NiTiCl6 in #146, nanosheet, 2 ML by DFT (LDA) → ionization potential (IP) 7.0 eV
GaAlN2 (11-20) surface in #156, 6.3-Å-thick slab by HSE06@PBE → ionization potential (IP) 6.7 eV
LiNbO3-type lithium metatantalate (11-20) surface, 7.7-Å-thick slab by DFT-PBE → ionization potential (IP) 7.0 eV
cadmoselite (cadmium(II) selenide), (11-20) surface plane, 4.3-Å-thick slab by BLYP+D3(BJ) → ionization potential (IP) 5.8 eV [observed: CdSe (wurtzite, P63mc): ionisation energy = 6.62 eV (photothreshold)]